Calculated properties

CoV [Pm-3m, cubic] by DFT-LDA -> DOS within ~0.2 eV of E$_{F}$ 1.544 states/eV per atom, ⟨v$_{F}$⟩ 2.409 10⁵ m/s, spin polarization near E$_{F}$ 25.46 %, max. atomic spin moment m$_{s}$ 1.021 μ_B